{"formula": "In3AlSe6", "sg": "R3", "case": "biaxially strained by +0.75% in the (0001) plane", "xc": "r2SCAN+SOC", "strain-induced change in total energy [meV atom⁻¹]": 1.188, "mean in-plane stress σ∥ (positive = tensile) [GPa]": 1.012}
{"formula": "Pb4SSe2Te", "sg": "P4/mmm", "case": "+1% (001) biaxial strain, out-of-plane dimension fixed", "xc": "GFN1-xTB (tight binding)", "strain-induced change in total energy [meV atom⁻¹]": 4.671, "mean in-plane stress σ∥ (positive = tensile) [GPa]": 2.811}
{"formula": "Cs2HgGeSe4", "sg": "I-42m", "case": "-1.2% uniaxial strain along [110]", "xc": "r2SCAN", "strain-induced change in total energy [meV atom⁻¹]": 0.245, "σ (uniaxial, tension positive) [GPa]": -0.196}
{"formula": "TaNbAs4", "sg": "Cm", "case": "+3% strain applied along the [001] axis", "xc": "MACE-MPA-0 (machine-learned potential)", "strain-induced change in total energy [meV atom⁻¹]": 9.237, "σ (uniaxial, tension positive) [GPa]": 5.459}
{"formula": "β-Si3N4", "case": "-1.5% strain applied along the [11-20] axis", "xc": "r2SCAN", "strain-induced change in total energy [meV atom⁻¹]": 2.492, "σ (uniaxial, tension positive) [GPa]": -5.073}
{"formula": "TlAuI2", "sg": "C2/m", "case": "-0.5% strain applied along the [001] axis", "xc": "PBEsol", "strain-induced change in total energy [meV atom⁻¹]": 0.040, "σ (uniaxial, tension positive) [GPa]": -0.070}
{"formula": "Cd3ZnO4", "sg": "P-43m", "case": "biaxially strained by +0.5% in the (110) plane", "xc": "MACE-MPA-0+D3(BJ) (machine-learned potential)", "strain-induced change in total energy [meV atom⁻¹]": 0.291, "mean in-plane stress σ∥ (positive = tensile) [GPa]": 0.610}
{"formula": "cubic InN", "case": "biaxially strained by -2.4% in the (001) plane", "xc": "vdW-DF3-opt1", "strain-induced change in total energy [meV atom⁻¹]": 8.049, "mean in-plane stress σ∥ (positive = tensile) [GPa]": -3.411}
{"formula": "Ga3AlN2P2", "sg": "Cm", "case": "-0.75% strain applied along the [010] axis", "xc": "PBEsol", "strain-induced change in total energy [meV atom⁻¹]": 0.498, "σ (uniaxial, tension positive) [GPa]": -1.326}
{"formula": "rhombohedral ScCuO2", "case": "biaxially strained by +1% in the (11-20) plane", "xc": "r2SCAN", "strain-induced change in total energy [meV atom⁻¹]": 2.693, "mean in-plane stress σ∥ (positive = tensile) [GPa]": 3.364}
{"formula": "Sn2As2Te5", "sg": "P-3m1", "case": "+2% biaxial strain in the (0001) plane, other dimensions held", "xc": "rVV10", "strain-induced change in total energy [meV atom⁻¹]": 7.551, "mean in-plane stress σ∥ (positive = tensile) [GPa]": 1.848}
{"formula": "Al6PAs2Sb3", "sg": "P3m1", "case": "biaxially strained by -0.75% in the (0001) plane", "xc": "r2SCAN", "strain-induced change in total energy [meV atom⁻¹]": 1.347, "mean in-plane stress σ∥ (positive = tensile) [GPa]": -1.130}
{"formula": "SnGe4", "sg": "Imma", "case": "-1.2% biaxial strain in the (100) plane", "xc": "PET-OMat-S (machine-learned potential)", "strain-induced change in total energy [meV atom⁻¹]": 2.890, "mean in-plane stress σ∥ (positive = tensile) [GPa]": -1.423}
{"formula": "ScInS3", "sg": "P21/m", "case": "-0.75% strain applied along the [010] axis", "xc": "PET-OMat-S+D3(BJ) (machine-learned potential)", "strain-induced change in total energy [meV atom⁻¹]": 0.330, "σ (uniaxial, tension positive) [GPa]": -0.617}
{"formula": "TaPt", "sg": "Cmcm", "case": "+1.5% biaxial strain in the (010) plane", "xc": "EAM (force field)", "strain-induced change in total energy [meV atom⁻¹]": 6.091, "mean in-plane stress σ∥ (positive = tensile) [GPa]": 3.736}
{"formula": "SrCa3S4", "sg": "P4/mmm", "case": "+0.75% strain applied along the [110] axis", "xc": "r2SCAN+D3(BJ)", "strain-induced change in total energy [meV atom⁻¹]": 0.544, "σ (uniaxial, tension positive) [GPa]": 0.958}
{"formula": "CdMgS2", "sg": "Pmn21", "case": "-2.4% uniaxial strain along [001]", "xc": "r2SCAN-L", "strain-induced change in total energy [meV atom⁻¹]": 0.431, "σ (uniaxial, tension positive) [GPa]": -0.547}
{"formula": "ScInS2", "sg": "R-3m", "case": "-1% biaxial strain in the (0001) plane", "xc": "MACE-MPA-0+D3(BJ) (machine-learned potential)", "strain-induced change in total energy [meV atom⁻¹]": 1.505, "mean in-plane stress σ∥ (positive = tensile) [GPa]": -1.152}
{"formula": "BeZnS2", "sg": "P-4m2", "case": "+3% strain along the [001] axis, no transverse cell relaxation", "xc": "PBEsol", "strain-induced change in total energy [meV atom⁻¹]": 5.445, "σ (uniaxial, tension positive) [GPa]": 3.880}
{"formula": "Zn3TeS2", "sg": "I212121", "case": "+1% biaxial strain in the (001) plane", "xc": "r2SCAN", "strain-induced change in total energy [meV atom⁻¹]": 1.494, "mean in-plane stress σ∥ (positive = tensile) [GPa]": 1.167}
{"formula": "MgIn2Se4", "sg": "I-42m", "case": "biaxially strained by +1.6% in the (110) plane", "xc": "WC", "strain-induced change in total energy [meV atom⁻¹]": 3.072, "mean in-plane stress σ∥ (positive = tensile) [GPa]": 1.077}
{"formula": "Sr3Al2As4", "sg": "C2/c", "case": "biaxially strained by +0.75% in the (100) plane", "xc": "r2SCAN", "strain-induced change in total energy [meV atom⁻¹]": 0.933, "mean in-plane stress σ∥ (positive = tensile) [GPa]": 0.724}
{"formula": "Cs2LiTlCl6", "sg": "Fm-3m", "case": "+1.5% biaxial strain in the (001) plane, other dimensions held", "xc": "PBEsol", "strain-induced change in total energy [meV atom⁻¹]": 1.881, "mean in-plane stress σ∥ (positive = tensile) [GPa]": 0.690}
{"formula": "Sc2NiAs", "sg": "Amm2", "case": "-3% (001) biaxial strain, out-of-plane dimension fixed", "xc": "PET-OMat-S (machine-learned potential)", "strain-induced change in total energy [meV atom⁻¹]": 26.65, "mean in-plane stress σ∥ (positive = tensile) [GPa]": -8.374}
{"formula": "CN", "sg": "Pnnm", "case": "biaxially strained by -4.5% in the (010) plane", "xc": "PBEsol", "strain-induced change in total energy [meV atom⁻¹]": 86.06, "mean in-plane stress σ∥ (positive = tensile) [GPa]": -52.10}
{"formula": "Al2PAs", "sg": "P-4m2", "case": "biaxially strained by -3% in the (110) plane", "xc": "GFN1-xTB (tight binding)", "strain-induced change in total energy [meV atom⁻¹]": 11.92, "mean in-plane stress σ∥ (positive = tensile) [GPa]": -3.096}
{"formula": "Mg2In2O5", "sg": "R3m", "case": "+1.5% uniaxial strain along [0001]", "xc": "PBEsol+D3(BJ)", "strain-induced change in total energy [meV atom⁻¹]": 1.457, "σ (uniaxial, tension positive) [GPa]": 2.346}
{"formula": "MgZn3O4", "sg": "P3m1", "case": "+2.25% strain applied along the [0001] axis", "xc": "CHGNet 0.3.0 (machine-learned potential)", "strain-induced change in total energy [meV atom⁻¹]": 2.008, "σ (uniaxial, tension positive) [GPa]": 2.440}
{"formula": "NaCaLaBr6", "sg": "P3", "case": "-0.75% biaxial strain in the (11-20) plane", "xc": "PBEsol", "strain-induced change in total energy [meV atom⁻¹]": 0.502, "mean in-plane stress σ∥ (positive = tensile) [GPa]": -0.399}
{"formula": "cubic diamond (C)", "case": "-2.4% strain applied along the [111] axis", "xc": "MACE-MPA-0 (machine-learned potential)", "strain-induced change in total energy [meV atom⁻¹]": 11.35, "σ (uniaxial, tension positive) [GPa]": -27.43}
{"formula": "YBS3", "sg": "C2/m", "case": "biaxially strained by +1.5% in the (001) plane", "xc": "vdW-DF2", "strain-induced change in total energy [meV atom⁻¹]": 3.449, "mean in-plane stress σ∥ (positive = tensile) [GPa]": 1.842}
{"formula": "K2SrSnS4", "sg": "I-42m", "case": "biaxially strained by -3% in the (001) plane", "xc": "SevenNet-0+D3(BJ) (machine-learned potential)", "strain-induced change in total energy [meV atom⁻¹]": 7.561, "mean in-plane stress σ∥ (positive = tensile) [GPa]": -1.648}